Simulation summary

Within GGA-PBEsol, rutile-type TiO$_{2}$ with 1 Al and 1 Ta substituted on the Ti sublattice per 8-formula-unit cell (lowest arrangement found, (001) film at +2% biaxial strain, space group Cm) (remark: not checked against measurements) is found to have a lowest zone-center optical phonon (24-atom cell, no LO-TO splitting) of 22 cm-1 and a highest zone-center optical phonon (24-atom cell, no LO-TO splitting) of 810 cm-1.
perovskite SrTiO$_{3}$:Ba (1 Ba_Sr per 4 f.u.) ((001) film at -3% biaxial strain, space group Cmm2) was studied in GGA-PBEsol (remark: not checked against measurements; for one orientation of the dopants), where its lowest zone-center optical phonon (20-atom cell, no LO-TO splitting) equals 74 cm-1 and its highest zone-center optical phonon (20-atom cell, no LO-TO splitting) equals 846 cm-1.